| crystal | symmetry | system | theory | remark | surface energy [J/m²] | expt. |
|---|---|---|---|---|---|---|
| PtNiGe(100) surface | Pmmn | d_slab = 5.6 Å | r2SCAN | doubtful: it includes the strain energy of another functional's geometry | 1.29 | - |
| MgAgAs-type YAuPb(110) surface | - | d_slab = 9.5 Å | MACE-MPA-0 (machine-learned potential) | - | 0.85 | - |
| PdZnAl4 | R-3m | (11-20) surface, 6.2 Å film | PET-MAD-S 1.6 (machine-learned potential) | - | 1.34 | - |
| ordered PbSe0.8Te0.2(100) surface | C2/m | d_slab = 12.6 Å | PBEsol | - | 0.44 | - |
| C1b NiMnSb(110) surface | - | d_slab = 6.2 Å | SevenNet-l3i5 (machine-learned potential) | - | 1.26 | - |
| TaN | P63/mmc | (10-10) surface, 5.1 Å film | PBEsol | - | 2.40 | - |
| hexagonal close-packed germanium(0001) surface | - | d_slab = 7.5 Å | r2SCAN | - | 0.52 | Ge (Fd-3m): surface energy 1.06 J/m² ({111} implied) |
| LiFeO2 | I41/amd | (001) surface, 8.1 Å film | rigid-ion Morse (force field) | - | 2.21 | - |
| Ti3NbN4(110) surface | P4/mmm | d_slab = 6.5 Å | PBE | - | 1.21 | - |
| Cu2SeBr(11-20) surface | R3m | d_slab = 5.8 Å | PBE+D3 | - | 0.52 | - |
| ordered Ta0.5Nb0.5N(100) surface | Amm2 | d_slab = 4.4 Å | PW91 | doubtful: it includes the strain energy of another functional's geometry | 2.98 | - |
| δ-titanium dihydride(111) surface | - | d_slab = 5.1 Å | PBEsol | doubtful: it includes the strain energy of another functional's geometry | 1.57 | - |
| PbSi2C3 | Imm2 | (100) surface, 8.2 Å film | PBE | - | 2.02 | - |
| Pd2InSb | Pmn21 | (100) surface, 7.9 Å film | PBEsol | - | 1.12 | - |
| CdO | F-43m | (110) surface, 10.8 Å film | PBE | doubtful: it includes the strain energy of another functional's geometry | 0.71 | CdO (Fm-3m): mean surface energy 0.5 J/m² (rough surface enthalpy from heat of dissolution of powder, heat of solution calorimetry) |
| FeTeSe(100) surface | Pmn2_1 | d_slab = 7.4 Å | PBEsol | doubtful | 1.20 | - |